First-principles data

With r2SCAN on r2SCAN+rVV10 geometries, we obtain for a Zr atom (in C6H18N3O3Zr; bonded to 3 N, and to 2 O of the surface) of the adsorbed product of the step O-Zr(NMe2)3* + O3 → O-Zr(NMe2)2(NMeCH2-OOOH)* (earlier: Zr(NMe2)4 binds at O-H and loses NMe2 as HNMe2) on hydroxylated m-ZrO2(-111) slab with 4.5 bridge-bonded OH per nm² of surface (surface concentration Γ = 0.75 nm⁻²) (remark: the product may have lower forms) a ground-state q_Bader(Zr) of 2.43 e, a Bader charge on Zr in the core-hole state, including the charge of the hole of 2.38 e and a gain in QTAIM electron population of the adsorbate due to the core hole (exaggerates the charge transfer) of 0.41. Calculations on interstitial O next to interstitial O in HfZrO4 in Pc (polar orthorhombic phase, Hf and Zr in alternate (001) planes, charge +2, on the O site with 2 Hf at 2.04 to 2.13 Å and 1 Zr at 2.17 Å and the O site with 2 Zr at 2.04 to 2.16 Å and 1 Hf at 2.13 Å, atom: Zr with 8 O at 2.08 to 2.39 Å, 2.4 Å from the defect) with r²SCAN yield a Zr Bader charge q (ground state) of 2.68 e and a shift in the QTAIM atomic charge of Zr from its value in the defect-free crystal of 0.01 e.